DFT results

We ran scalar-relativistic PBE0 on a two-atom system of uncharged N and Ne in free space (lowest electronic state found, head-on collision, by centre-of-mass energy) (remark: not checked against measurements) and found that its internuclear separation at closest approach for E = 1000 eV is 0.2639 Å and its internuclear separation at closest approach for E = 3000 eV is 0.1446 Å.
We ran scalar-relativistic LDA on a two-atom system of uncharged Sr and Cd in free space (lowest electronic state found, head-on collision, by centre-of-mass energy) (remark: not checked against measurements) and found that its internuclear separation at closest approach for E = 1000 eV is 0.682 Å and its internuclear separation at closest approach for E = 3000 eV is 0.480 Å.
We ran scalar-relativistic r²SCAN on an isolated pair of neutral Sn and Re atoms (lowest electronic state found, head-on collision, by centre-of-mass energy) (remark: not checked against measurements) and found that its internuclear separation at closest approach for E = 300 eV is 0.990 Å, its internuclear separation at closest approach for E = 1000 eV is 0.744 Å and its internuclear separation at closest approach for E = 3000 eV is 0.549 Å.
When a two-atom system of uncharged Cl and Y in free space (lowest electronic state found, head-on collision, by centre-of-mass energy) is calculated with scalar-relativistic r²SCAN (remark: not checked against measurements), the internuclear separation at closest approach for E = 1000 eV is 0.538 Å and the internuclear separation at closest approach for E = 3000 eV is 0.3655 Å.
We ran scalar-relativistic MP2 on a two-atom system of uncharged Cu and Nb in free space (lowest electronic state found, head-on collision, by centre-of-mass energy) (remark: not checked against measurements) and found that its internuclear separation at closest approach for E = 1 eV is 1.852 Å, its internuclear separation at closest approach for E = 3 eV is 1.720 Å, its internuclear separation at closest approach for E = 300 eV is 0.810 Å, its internuclear separation at closest approach for E = 1000 eV is 0.605 Å and its internuclear separation at closest approach for E = 3000 eV is 0.4259 Å.
We ran scalar-relativistic LDA on a two-atom system of uncharged K and Se in free space (lowest electronic state found, head-on collision, by centre-of-mass energy) (remark: not checked against measurements) and found that its internuclear separation at closest approach for E = 1000 eV is 0.530 Å and its internuclear separation at closest approach for E = 3000 eV is 0.3596 Å.
We ran scalar-relativistic Hartree-Fock on an isolated pair of neutral P and Ru atoms (lowest electronic state found, head-on collision, by centre-of-mass energy) (remark: not checked against measurements) and found that its internuclear separation at closest approach for E = 1 eV is 1.906 Å, its internuclear separation at closest approach for E = 3 eV is 1.742 Å, its internuclear separation at closest approach for E = 10 eV is 1.500 Å, its internuclear separation at closest approach for E = 30 eV is 1.268 Å, its internuclear separation at closest approach for E = 100 eV is 1.011 Å and its internuclear separation at closest approach for E = 300 eV is 0.777 Å.
When a two-atom system of uncharged Cu and Ru in free space (lowest electronic state found, head-on collision, by centre-of-mass energy) is calculated with scalar-relativistic MP2 (remark: not checked against measurements; less sure, as one determinant describes the pair poorly), the internuclear separation at closest approach for E = 10 eV is 1.509 Å, the internuclear separation at closest approach for E = 30 eV is 1.285 Å and the internuclear separation at closest approach for E = 100 eV is 1.041 Å.
When a two-atom system of uncharged Sb and Pb in free space (lowest electronic state found, head-on collision, by centre-of-mass energy) is calculated with scalar-relativistic ωB97M-V (remark: not checked against measurements), the internuclear separation at closest approach for E = 300 eV is 1.045 Å, the internuclear separation at closest approach for E = 1000 eV is 0.782 Å and the internuclear separation at closest approach for E = 3000 eV is 0.574 Å.
We ran scalar-relativistic CCSD(T) on an isolated pair of neutral S and Lu atoms (lowest electronic state found, head-on collision, by centre-of-mass energy) (remark: not checked against measurements) and found that its internuclear separation at closest approach for E = 1 eV is 1.724 Å, its internuclear separation at closest approach for E = 3 eV is 1.668 Å, its internuclear separation at closest approach for E = 10 eV is 1.531 Å, its internuclear separation at closest approach for E = 30 eV is 1.315 Å, its internuclear separation at closest approach for E = 300 eV is 0.807 Å and its internuclear separation at closest approach for E = 1000 eV is 0.574 Å.
When a two-atom system of uncharged H and Pt in free space (lowest electronic state found, head-on collision, by centre-of-mass energy) is calculated with scalar-relativistic CCSD(T) (remark: not checked against measurements), the internuclear separation at closest approach for E = 300 eV is 0.3741 Å, the internuclear separation at closest approach for E = 1000 eV is 0.225 Å and the internuclear separation at closest approach for E = 3000 eV is 0.1313 Å.
When a two-atom system of uncharged Mg and Sc in free space (lowest electronic state found, head-on collision, by centre-of-mass energy) is calculated with scalar-relativistic LDA (remark: not checked against measurements), the internuclear separation at closest approach for E = 1000 eV is 0.4177 Å and the internuclear separation at closest approach for E = 3000 eV is 0.2591 Å.